First-principles data

Formula	Space group	Method	Average of the 3 shortest interatomic distances from the In site [Å]
LaInTeSe	Pm	HSE06 hybrid DFT	2.902